Computed values

P2_1/m HfS3(001) on a Fm-3m LiF(100) substrate; r2SCAN+rVV10; work of separation (WoS) 0.25 J m-2; minimum atom–atom distance between film and substrate 3.17 angstrom; interfacial dipole -0.04 eV
F-43m CuCl(110) on F-43m ZnS(110); r2SCAN+rVV10; interfacial separation energy per unit area 0.87 J m-2; d_min across the interface 2.18 angstrom; interfacial dipole -0.02 eV
I4/mmm HfH2(101) on a P-42_1m BaSe3(100) substrate; r2SCAN+rVV10 (remark: this method failed a lab check: work of separation); work of separation (WoS) 2.18 J m-2
Pmn2_1 Ag3AsS4(010) on a P-3m1 ZrS2(0001) substrate; r2SCAN+rVV10; work of separation (WoS) 0.25 J m-2; minimum atom–atom distance between film and substrate 2.90 angstrom; interfacial dipole 0.30 eV
I-43d Cu15Si4(100) on a Fm-3m BaS(100) substrate; r2SCAN+rVV10 (remark: this method failed a lab check: work of separation); work of separation (WoS) 0.98 J m-2
P4_2/nmc HfO2(101) on an I4_1/amd NbBO4(100) substrate; r2SCAN+rVV10; work of separation (WoS) 1.74 J m-2; minimum atom–atom distance between film and substrate 1.85 angstrom; interfacial dipole -0.95 eV
P-4m2 InGaP2(001) [zincblende (100)] on P63mc ZnS(10-10) [4H polytype]; r2SCAN+rVV10; work of separation (WoS) 0.66 J m-2; minimum atom–atom distance between film and substrate 2.34 angstrom; interfacial dipole -0.48 eV
P-3m1 HfS2(0001) on Immm Rb2PtS2(011); r2SCAN+rVV10; work of separation (WoS) 0.48 J m-2; minimum atom–atom distance between film and substrate 3.28 angstrom; interfacial dipole 2.61 eV
I-42d MgGeAs2(100) on an I-42d CdSnP2(100) substrate, coincidence cell 2; r2SCAN+rVV10; interfacial separation energy per unit area 2.63 J m-2; d_min across the interface 2.38 angstrom; interfacial dipole 0.21 eV
F-43m ScPdSb(100) on a Pa-3 MgSe2(100) substrate; r2SCAN+rVV10; work of separation (WoS) 1.35 J m-2; minimum atom–atom distance between film and substrate 2.70 angstrom; interfacial dipole -0.16 eV
Fm-3m PaAs(100) on P-4m2 HgCdTe2(001) [zincblende (100)]; r2SCAN+rVV10 (remark: this method failed a lab check: work of separation); work of separation (WoS) 0.98 J m-2
P6_3/mmc BN(0001) on a C2/m Y2Si2O7(110) substrate; r2SCAN+rVV10; work of separation (WoS) 0.37 J m-2; minimum atom–atom distance between film and substrate 2.72 angstrom; interfacial dipole -0.37 eV
I-4 Cu2ZnSnSe4(001) on R-3m NaTmS2(10-14); r2SCAN+rVV10; work of separation (WoS) 0.78 J m-2; minimum atom–atom distance between film and substrate 2.36 angstrom; interfacial dipole 1.19 eV
Pm-3m PrHg(110) on a R-3 MgTiO3(01-12) substrate; r2SCAN+rVV10 (remark: this method failed a lab check: work of separation); work of separation (WoS) 1.31 J m-2
Cm InGa3N4(010) [wurtzite (11-20)] on a P-4m2 AlInAs2(100) [zincblende (110)] substrate; r2SCAN+rVV10; work of separation (WoS) 1.50 J m-2; minimum atom–atom distance between film and substrate 1.83 angstrom; interfacial dipole -0.31 eV
Pnma NiSi(111) on a Fm-3m YSb(100) substrate; r2SCAN+rVV10; work of separation (WoS) 1.95 J m-2; minimum atom–atom distance between film and substrate 2.49 angstrom; CPD 0.42 eV
Pm-3m KTaO3(100) on a P4_2/nmc HfO2(001) substrate; r2SCAN+rVV10; work of separation (WoS) 0.45 J m-2; minimum atom–atom distance between film and substrate 2.16 angstrom; interfacial dipole -2.52 eV
P6_3/mmc ZrNi3(10-10) on a P2_1/c HfO2(10-1) substrate; r2SCAN+rVV10 (remark: this method failed a lab check: work of separation); work of separation (WoS) 2.36 J m-2
P4/mmm TiAl(110) on P213 RhSi(110); r2SCAN+rVV10; work of separation (WoS) 2.97 J m-2; minimum atom–atom distance between film and substrate 2.39 angstrom; CPD -0.90 eV
Fm-3m LaBi(100) on Fm-3m Co2MnSi(111); r2SCAN+rVV10; work of separation (WoS) 2.19 J m-2; minimum atom–atom distance between film and substrate 2.48 angstrom; CPD -0.10 eV
F-43m SiC(110) on a P3_121 Te(10-10) substrate; r2SCAN+rVV10; work of separation (WoS) 1.63 J m-2; minimum atom–atom distance between film and substrate 2.24 angstrom; interfacial dipole 0.31 eV
Fm-3m HfN(100) on Cmce Ba5Sb4(001); r2SCAN+rVV10 (remark: this method failed a lab check: work of separation); work of separation (WoS) 0.89 J m-2
Ag(001) on Re-ended ReB2(0001) (rhenium diboride structure); r2SCAN+rVV10; interfacial cleavage energy 2.85 J m-2; W_ad (capped at 2γ_metal) 2.59 J m-2; equilibrium contact angle 0 °; equilibrium interfacial distance d_0 2.40 angstrom
Pca21 ZrO2(100) on R-3m BaNiF6(10-10); r2SCAN+rVV10; work of separation (WoS) 0.65 J m-2; minimum atom–atom distance between film and substrate 2.10 angstrom; interfacial dipole -0.30 eV